First-principles data

[PBEsol + Landauer transport] asymmetric 48.6° grain boundary (2 -5 0)/(-14 -1 8) (Σ87) in fcc Rh (remark: the same calculation in r2SCAN missed its lab check): area-normalized resistance = 0.445 fΩ m², mean reflection coefficient for electrons arriving from the (2 -5 0) grain = 51.1 %, mean reflection coefficient for electrons arriving from the (-14 -1 8) grain = 50.9 %, ballistic Landauer conductance per unit area = 1.146 ×10¹⁵ S/m²
[LAK + Landauer transport] Ir/ZrN/Ir sandwich with fcc (111) metal and a 4-plane B1 ZrN(001) interlayer, listed from the bottom up, matched at 5:3:5 surface cells, strained by up to 1.8%, each crystal's close-packed rows turned from the last one's by 14° then 14°, the two leads aligned (remark: the same calculation in r2SCAN missed its lab check on sharp joins of pure metals; an idealized interface): area-normalized resistance = 25.6 fΩ m², mean reflection coefficient for electrons = 98.0 %, ballistic Landauer conductance per unit area = 0.03820 ×10¹⁵ S/m²
[PBEsol + Landauer transport] hcp Ru(0001) / Al2Mo-terminated R-3c Al5Mo(0001) junction, listed from the bottom up, matched at 3:1 surface cells, strained by up to 2.3%, close-packed rows parallel (remark: the same calculation in r2SCAN missed its lab check on sharp joins of pure metals; an idealized interface; may not be converged): area-normalized resistance = 8.02 fΩ m², mean reflection coefficient for electrons arriving from the bottom Ru layer = 93.7 %, mean electron reflection probability for incidence from the upper Al5Mo = 72.3 %, ballistic Landauer conductance per unit area = 0.1035 ×10¹⁵ S/m²
[PBEsol + spin-orbit coupling + Landauer transport] Σ83 (735)[11-2] symmetric tilt grain boundary in fcc Au (remark: the same calculation in r2SCAN missed its lab check): area-normalized resistance = 0.354 fΩ m², mean reflection coefficient for electrons = 23.5 %, ballistic Landauer conductance per unit area = 0.6638 ×10¹⁵ S/m²
[LAK + Landauer transport] the Σ3 (331)/(5 5 11)[1-10] asymmetric tilt grain boundary in fcc Al (remark: the same calculation in r2SCAN missed its lab check): area-normalized resistance = 0.230 fΩ m², mean reflection coefficient for electrons arriving from the (331) grain = 22.8 %, mean reflection coefficient for electrons arriving from the (5 5 11) grain = 25.2 %, ballistic Landauer conductance per unit area = 1.044 ×10¹⁵ S/m²
[r²SCAN + Landauer transport] 56.4° [111] asymmetric tilt grain boundary (-5 9 -4)/(-18 7 11) in fcc Ir (remark: this method missed its lab check; may depend on the cell's size; may not be converged): area-normalized resistance = 0.618 fΩ m², mean reflection coefficient for electrons arriving from the (-5 9 -4) grain = 55.2 %, mean reflection coefficient for electrons arriving from the (-18 7 11) grain = 55.4 %, ballistic Landauer conductance per unit area = 0.8945 ×10¹⁵ S/m²
[PBEsol + Landauer transport] (10-14) twin boundary in WC-type WC (remark: the same calculation in r2SCAN missed its lab check on pure metals' clean boundaries): area-normalized resistance = 8.19 fΩ m², mean reflection coefficient for electrons = 68.4 %, ballistic Landauer conductance per unit area = 0.08350 ×10¹⁵ S/m²
[PBEsol + spin-orbit coupling + Landauer transport] bcc Mo(110) / 3 atomic planes of Ta-terminated rock-salt TaN(111) / bcc W(110) junction, listed from the bottom up, matched at 6:5:6 surface cells, strained by up to 1.1%, each crystal's close-packed rows turned from the last one's by 19° then 19° (remark: the same calculation in r2SCAN missed its lab check on sharp joins of pure metals; an idealized interface): area-normalized resistance = 2.12 fΩ m², mean reflection coefficient for electrons arriving from the bottom Mo layer = 74.0 %, mean electron reflectance for downward incidence from the upper W = 58.8 %, ballistic Landauer conductance per unit area = 0.3126 ×10¹⁵ S/m²
[r²SCAN + Landauer transport] the fcc Cu(111) / hcp Ru(0001) junction, listed from the bottom up, coherent, strained by up to 3.5%, close-packed rows parallel (remark: this method missed its lab check; an idealized interface): area-normalized resistance = 1.12 fΩ m², mean reflection coefficient for electrons arriving from the bottom Cu layer = 51.5 %, mean electron reflectance for downward incidence from the upper Ru = 69.0 %, ballistic Landauer conductance per unit area = 0.5365 ×10¹⁵ S/m²
[LAK + Landauer transport] 38.2° [111] asymmetric tilt grain boundary (0 1 -1)/(-5 8 -3) in fcc Cu (remark: the same calculation in r2SCAN missed its lab check): area-normalized resistance = 0.193 fΩ m², mean reflection coefficient for electrons arriving from the (0 1 -1) grain = 19.4 %, mean reflection coefficient for electrons arriving from the (-5 8 -3) grain = 16.9 %, ballistic Landauer conductance per unit area = 0.9416 ×10¹⁵ S/m²
[LAK + Landauer transport] (20-21)[1-210] symmetric tilt grain boundary of hcp Os (remark: the same calculation in r2SCAN missed its lab check): area-normalized resistance = 0.863 fΩ m², mean reflection coefficient for electrons = 50.3 %, ballistic Landauer conductance per unit area = 0.5826 ×10¹⁵ S/m²
[PBEsol + Landauer transport] asymmetric 48.2° grain boundary (5 -7 1)/(-1 -1 1) (Σ15) in bcc W (remark: the same calculation in r2SCAN missed its lab check): area-normalized resistance = 1.38 fΩ m², mean reflection coefficient for electrons arriving from the (5 -7 1) grain = 55.5 %, mean reflection coefficient for electrons arriving from the (-1 -1 1) grain = 56.2 %, ballistic Landauer conductance per unit area = 0.4058 ×10¹⁵ S/m²
[LAK + Landauer transport] Σ5 (310)[001] symmetric tilt grain boundary in bcc Ta (remark: the same calculation in r2SCAN missed its lab check): area-normalized resistance = 1.43 fΩ m², mean reflection coefficient for electrons = 70.6 %, ballistic Landauer conductance per unit area = 0.4925 ×10¹⁵ S/m²
[PBEsol + Landauer transport] MnP-type NiSi(010) / 7 atomic planes of N-terminated rock-salt TiN(111) / bcc Mo(110) junction, listed from the bottom up, matched at 5:19:20 surface cells, strained by up to 3%, close-packed rows parallel (remark: the same calculation in r2SCAN missed its lab check on sharp joins of pure metals; an idealized interface; a lower structure may exist): area-normalized resistance = 4.33 fΩ m², average electron backscattering probability at the interface for incidence from the lower NiSi = 69.0 %, mean electron reflectance for downward incidence from the upper Mo = 84.8 %, ballistic Landauer conductance per unit area = 0.1777 ×10¹⁵ S/m²
[LAK + Landauer transport] melt-quenched W2C interlayer about 10 Å thick between bcc Mo(110) electrodes, the lowest in energy of 3 small samples, listed from the bottom up, close-packed rows parallel (remark: the same calculation in r2SCAN missed its lab check on sharp joins of pure metals; a learned potential made the glass; the film has reacted with the leads): area-normalized resistance = 2.74 fΩ m², mean reflection coefficient for electrons = 75.4 %, ballistic Landauer conductance per unit area = 0.2749 ×10¹⁵ S/m²
[PBEsol + spin-orbit coupling + Landauer transport] the fcc Cu(111) / Al3W-terminated P6322 Al5W(10-10) junction, listed from the bottom up, matched at 8:1 surface cells, strained by up to 1.9%, each crystal's close-packed rows turned from the last one's by 8° (remark: the same calculation in r2SCAN missed its lab check on sharp joins of pure metals; an idealized interface): area-normalized resistance = 2.93 fΩ m², mean reflection coefficient for electrons arriving from the bottom Cu layer = 81.9 %, mean electron reflection probability for incidence from the upper Al5W = 36.4 %, ballistic Landauer conductance per unit area = 0.2021 ×10¹⁵ S/m²